Computed values

LAK on r2SCAN geometries run on amorphous InGaZnO4, In atom (neighbours O at 2.05, 2.09, 2.19 and 2.20 Å; nearest metal Zn at 3.05 Å; 4.39 Å from the defect) at an O vacancy (charge +1; the missing O was bonded to 2 In, 1 Ga and 1 Zn; nearest metals Zn at 2.2 Å, In at 2.2 Å, In at 2.4 Å, Ga at 2.8 Å and Zn at 3.2 Å) (remark: not checked against measurements; a learned potential made the glass; it may ionize in a larger cell; the isotropic part lacks core polarization; this form is never the stable one in HSE06) finished: isotropic ¹¹⁵In HFCC = 124 MHz, principal value of A(¹¹⁵In) with the smallest magnitude = 121 MHz, ¹¹⁵In hyperfine coupling tensor principal component (intermediate in magnitude) = 122 MHz, largest-magnitude principal value of the ¹¹⁵In hyperfine tensor = 130 MHz